{"formula": "TiRu2Si", "sg": "Fm-3m", "xc": "B3LYP", "ΔH_f [eV atom⁻¹]": -1.0}